{"compound": "Ca3BN3", "space_group": "P4/mmm", "system": "bands: hse06, direction: fastest, kelvin: 300, field: 100, length: 50", "method": "ensemble Monte Carlo (on r²SCAN's valleys corrected by HSE06)", "mean velocity of electrons over their first 50 nm at 100 kV/cm [10⁷ cm/s]": 0.89, "electron mobility along the field by Monte Carlo [cm²/(V s)]": 150}
{"compound": "monoclinic magnesium cadmium selenide Mg2CdSe3", "space_group": "Cc", "system": "bands: hse06, direction: fastest, kelvin: 300, field: 100, length: 50", "method": "ensemble Monte Carlo (on r²SCAN's valleys corrected by HSE06)", "mean velocity of electrons over their first 50 nm at 100 kV/cm [10⁷ cm/s]": 2.17, "electron mobility along the field by Monte Carlo [cm²/(V s)]": 390}